[DFT (r2SCAN)] molybdenum in #229, unsupported nanowire of diameter 0.62 nm with its axis along [100], made, 6 atoms per repeat (remark: this method missed its lab check on elements' work functions): WF = 3.63 eV
[rev-vdW-DF2] B adatom overlayer on Ru(10-11), 0.93 nm² cell: Φ(θ = 22.7 nm⁻²) = 5.24 eV, layer-averaged Bader charge of the adsorbates at a surface density of 22.7 nm⁻² = -0.04 e, Φ(θ = 23.8 nm⁻²) = 5.11 eV, layer-averaged Bader charge of the adsorbates at a surface density of 23.8 nm⁻² = -0.03 e
[PBEsol on rescaled r2SCAN geometries] cobalt monosilicide in #198, free-standing (100) nanofilm (thickness 0.44 nm), 8 atomic layers, both faces Co/Si-terminated and cut 0.87 Å above the next Co/Si layer (remark: this method missed its lab check on elements' work functions; the relaxation wasn't fully converged): WF = 4.69 eV
[RPBE on rescaled PBEsol geometries] platinum in #225, free-standing (111) nanofilm (thickness 2.26 nm), 10 atomic layers (remark: this method missed its lab check on elements' work functions): WF = 5.54 eV
[r2SCAN+rVV10] bare Cu(111), inhibitor layer of CF3COOH (bound by CF3COOH → C2O2F3* + ½ H2), 1.48 nm² cell, 0.7 molecules per nm²: work function (WF) = 5.30 eV
[RPBE on rescaled r2SCAN geometries] titanium mononitride in #225, unsupported nanowire of diameter 0.96 nm with its axis along [100], made, 32 atoms per repeat, as Ti16N16 (remark: this method missed its lab check on elements' work functions): WF = 2.73 eV
[rev-vdW-DF2] layer of O(ads) on Si-terminated hex-MoSi2(10-11), 1.07 nm² cell: Φ(θ = 0.9 nm⁻²) = 5.17 eV, layer-averaged Bader charge of the adsorbates at a surface density of 0.9 nm⁻² = -1.61 e
[RPBE//r2SCAN+rVV10] F/NiAl(110) with 26.0 F atoms nm⁻² adsorbed on the originally clean surface, 0.92 nm² cell (remark: a rebuilt layer, which a real surface needn't reach; r2SCAN+rVV10 missed its lab check on level shifts): surface work function = 5.83 eV, Φ(modified) − Φ(unmodified) = 1.21 eV
[rev-vdW-DF2] B adatom overlayer on Rh(211), 1.07 nm² cell: Φ(θ = 0.9 nm⁻²) = 5.20 eV, layer-averaged Bader charge of the adsorbates at a surface density of 0.9 nm⁻² = 0.22 e
[rev-vdW-DF2] adsorbed layer of O atoms on Co/Si-terminated CoSi2(110), 1.21 nm² cell (remark: the surface itself rearranges; at best metastable in rev-vdW-DF2; may be far too high, as forms that rebuild the surface were set aside): Φ(θ = 17.3 nm⁻²) = 5.88 eV, layer-averaged Bader charge of the adsorbates at a surface density of 17.3 nm⁻² = -1.56 e
[r2SCAN+rVV10] Br-adsorbed Al(111) (θ = 4.8 Br/nm², initially adsorbate-free surface), 0.83 nm² cell (remark: a rebuilt layer, which a real surface needn't reach; this method missed its lab check on level shifts): surface work function = 5.09 eV, Φ(modified) − Φ(unmodified) = 0.90 eV
[rev-vdW-DF2] adlayer of SiF on the Si-terminated (111) surface of C54 TiSi2, 1.36 nm² cell (remark: the surface itself rearranges; at best metastable in rev-vdW-DF2; lies above a mixture of thinner and denser layers in rev-vdW-DF2): Φ(θ = 12.5 nm⁻²) = 6.39 eV, layer-averaged Bader charge of the adsorbates at a surface density of 12.5 nm⁻² = -0.12 e
[r2SCAN+rVV10] initially bare Au(100), after adsorbing 11.9 Br per nm², 1.34 nm² cell (remark: a rebuilt layer, which a real surface needn't reach; this method missed its lab check on level shifts): surface work function = 6.21 eV, Φ(modified) − Φ(unmodified) = 1.09 eV
[rev-vdW-DF2] an adlayer of OH on Ru/Si-terminated CsCl-type RuSi(110), 0.97 nm² cell: Φ(θ = 1.0 nm⁻²) = 5.10 eV, layer-averaged Bader charge of the adsorbates at a surface density of 1.0 nm⁻² = -0.81 e, Φ(θ = 4.1 nm⁻²) = 5.07 eV, layer-averaged Bader charge of the adsorbates at a surface density of 4.1 nm⁻² = -0.79 e, Φ(θ = 6.2 nm⁻²) = 4.88 eV, layer-averaged Bader charge of the adsorbates at a surface density of 6.2 nm⁻² = -0.79 e
[r2SCAN+rVV10] Mo(110) substrate with a pseudomorphic Os coating, 3 monolayers: workfunction = 5.21 eV, nearest-neighbor distance from the first layer to substrate Mo = 2.68 Å, q_Bader per atom (first layer) = -0.32 e, surface-layer spin moment per atom, magnitude, from Hirshfeld analysis = 0.00 Bohr magnetons, top-layer εd relative to EF = -1.74 eV
[PBEsol on rescaled r2SCAN geometries] WC in P-6m2, free-standing 2.41 nm thick (0001) film, 17 atomic layers, both faces W-terminated (remark: this method missed its lab check on elements' work functions): WF = 5.03 eV
[RPBE on rescaled r2SCAN geometries] iridium in #225, free-standing (110) nanofilm (thickness 1.09 nm), 8 atomic layers, with 9.5 N atoms/nm² adsorbed in an ordered layer on the top face (remark: this method missed its lab check on elements' work functions): mean work function φ (upper and lower surfaces) = 5.03 eV
[rev-vdW-DF2] F overlayer of adatoms on Al-terminated RuAl(100), 1.07 nm² cell (remark: the surface itself rearranges): Φ(θ = 11.2 nm⁻²) = 6.30 eV, layer-averaged Bader charge of the adsorbates at a surface density of 11.2 nm⁻² = -0.91 e, Φ(θ = 13.0 nm⁻²) = 6.66 eV, layer-averaged Bader charge of the adsorbates at a surface density of 13.0 nm⁻² = -0.89 e, Φ(θ = 14.9 nm⁻²) = 6.12 eV, layer-averaged Bader charge of the adsorbates at a surface density of 14.9 nm⁻² = -0.90 e